First-principles data

According to r2SCAN, TiMoTc2 in Fm-3m has a density of 9.50 g/cm³, an energy above competing phases of -50 meV/atom, a cohesive energy of 6.11 eV/atom and a states at Fermi level of 0.32 per eV per atom.
At the r2SCAN+rVV10 level, BIr3Sc in Pm-3m, cubic shows a density of 15.17 g/cm³, an energy above competing phases of 98 meV/atom, a cohesive energy of 7.34 eV/atom and a states at Fermi level of 0.41 per eV per atom.
According to r2SCAN, CaHfSb2 in R-3m, rhombohedral has a density of 6.85 g/cm³, an energy above competing phases of -50 meV/atom, a cohesive energy of 4.30 eV/atom and a states at Fermi level of 0.18 per eV per atom.
According to r2SCAN, Rh4SbSn in Cmcm, orthorhombic has a density of 11.31 g/cm³, an energy above competing phases of 36 meV/atom, a cohesive energy of 4.91 eV/atom and a states at Fermi level of 0.71 per eV per atom.
According to r2SCAN, AsRuTe in P21/c, monoclinic has a density of 8.43 g/cm³, an energy above competing phases of -50 meV/atom and a cohesive energy of 4.29 eV/atom. As measured, it has a density of 8.58 g/cm³ (arsenopyrite type, 298 K, X-ray density).
At the r2SCAN level, cubic K2O3Sn2 shows a density of 4.13 g/cm³, an energy above competing phases of -54 meV/atom and a cohesive energy of 3.98 eV/atom. In the lab, K2O3Sn2 (rhombohedral, R-3m) shows a density of 3.98 g/cm³.
According to r2SCAN, O16Pt3RuS4 in P-1, triclinic has a density of 5.10 g/cm³, an energy above competing phases of 86 meV/atom and a cohesive energy of 4.28 eV/atom.
At the r2SCAN+rVV10 level, HfN2Zr3 in P-3m1, trigonal shows a density of 8.30 g/cm³, an energy above competing phases of 31 meV/atom, a cohesive energy of 7.10 eV/atom and a states at Fermi level of 0.66 per eV per atom.
At the r2SCAN level, ZnTiN2 in P63/mmc shows a density of 5.96 g/cm³, an energy above competing phases of 304 meV/atom and a cohesive energy of 4.69 eV/atom.
According to r2SCAN, Cs3Bi7Se12 in Cm has a density of 6.26 g/cm³, an energy above competing phases of 2 meV/atom and a cohesive energy of 2.92 eV/atom.
According to PBEsol, Ru63Cu in Fmm2 has a density of 12.55 g/cm³, an energy above competing phases of 17 meV/atom and a states at Fermi level of 0.79 per eV per atom.
At the r2SCAN level, GeNTa3 in Cmcm, orthorhombic shows a density of 14.66 g/cm³, an energy above competing phases of 90 meV/atom, a cohesive energy of 7.21 eV/atom and a states at Fermi level of 0.35 per eV per atom.
At the PBEsol level, AlY in Cmcm, orthorhombic shows a density of 4.03 g/cm³, an energy above competing phases of 32 meV/atom and a states at Fermi level of 1.17 per eV per atom. When AlY (Cmcm) is measured, the density is 3.921 g/cm³ (X-ray density).
At the r2SCAN level, MnUZn2 in P21/m, monoclinic shows a density of 10.84 g/cm³, an energy above competing phases of 47 meV/atom, a cohesive energy of 3.00 eV/atom and a states at Fermi level of 0.53 per eV per atom.
At the r2SCAN level, B2CuNb5 in I4/mcm, tetragonal shows a density of 8.07 g/cm³, a cohesive energy of 6.41 eV/atom and a states at Fermi level of 0.663 per eV per atom.
At the r2SCAN level, Al7In6 in R-3m, rhombohedral shows a density of 5.37 g/cm³, an energy above competing phases of 138 meV/atom, a cohesive energy of 2.90 eV/atom and a states at Fermi level of 0.39 per eV per atom.
At the r2SCAN level, Cu63V in Fm-3m, cubic shows a density of 9.14 g/cm³, an energy above competing phases of 12 meV/atom, a cohesive energy of 3.89 eV/atom and a states at Fermi level of 0.29 per eV per atom.
According to r2SCAN, CoGeTe in Pbca, orthorhombic has a density of 8.08 g/cm³, an energy above competing phases of 18 meV/atom and a cohesive energy of 3.75 eV/atom.
According to r2SCAN+rVV10, rock salt tin monoselenide has a density of 6.13 g/cm³, a cohesive energy of 3.52 eV/atom and a states at Fermi level of 0.013 per eV per atom. Experiment gives SnSe (Pnma) a cohesive energy of 619 kJ/mol (heats of formation). Experiment gives SnSe (orthorhombic distorted rock salt, Pnma) a density of 6.18 g/cm³ (300 K).
At the r2SCAN+rVV10 level, Li2CdGe in Fm-3m shows a density of 5.16 g/cm³, an energy above competing phases of 67 meV/atom, a cohesive energy of 2.41 eV/atom and a states at Fermi level of 0.31 per eV per atom.
At the r2SCAN level, CaCu5-type LaCu5 in P6/mmm shows a density of 8.14 g/cm³, an energy above competing phases of -12 meV/atom, a cohesive energy of 4.04 eV/atom and a states at Fermi level of 0.63 per eV per atom.
According to PBEsol, HfN2Sc in R-3m, rhombohedral has a density of 9.28 g/cm³, an energy above competing phases of -3 meV/atom and a states at Fermi level of 0.22 per eV per atom.
According to r2SCAN, N4Sc2Zr3 in C2/m, monoclinic has a density of 5.87 g/cm³, an energy above competing phases of 57 meV/atom, a cohesive energy of 6.75 eV/atom and a states at Fermi level of 0.36 per eV per atom.
According to r2SCAN, Al2CeGe2 in P-3m1, trigonal has a density of 5.12 g/cm³, an energy above competing phases of -33 meV/atom, a cohesive energy of 4.29 eV/atom and a states at Fermi level of 0.44 per eV per atom.
At the r2SCAN+rVV10 level, NbTe5 in Cmcm (no spin) shows a density of 6.33 g/cm³, a cohesive energy of 3.47 eV/atom and a states at Fermi level of 0.396 per eV per atom.
According to r2SCAN+D4, Sb3Te2 in C2/m, monoclinic has a density of 6.30 g/cm³, an energy above competing phases of 26 meV/atom and a states at Fermi level of 0.11 per eV per atom.
According to r2SCAN, Ti3InO in Cmcm has a density of 6.12 g/cm³, an energy above competing phases of 27 meV/atom, a cohesive energy of 5.12 eV/atom and a states at Fermi level of 0.49 per eV per atom.
According to r2SCAN, GaV7 in F4132, cubic has a density of 6.61 g/cm³, a cohesive energy of 4.59 eV/atom and a states at Fermi level of 1.195 per eV per atom.
At the r2SCAN level, BaMn2Ru4O11 in P63mc shows a density of 6.74 g/cm³, an energy above competing phases of 27 meV/atom, a cohesive energy of 5.25 eV/atom and a states at Fermi level of 0.16 per eV per atom.
At the r2SCAN level, Lu2Hf2O7 in C2/m shows a density of 7.92 g/cm³, an energy above competing phases of 129 meV/atom and a cohesive energy of 7.47 eV/atom. Measurements on Lu2Hf2O7 (disordered fluorite, Fm-3m) find a density of 9.4 g/cm³ (approximate value).
According to r2SCAN, AgBi2Ca in I4/mmm, tetragonal has a density of 8.56 g/cm³, an energy above competing phases of 69 meV/atom, a cohesive energy of 2.80 eV/atom and a states at Fermi level of 0.46 per eV per atom.
According to r2SCAN, thortveitite-type cadmium pyrovanadate has a density of 4.71 g/cm³, an energy above competing phases of -41 meV/atom and a cohesive energy of 5.02 eV/atom.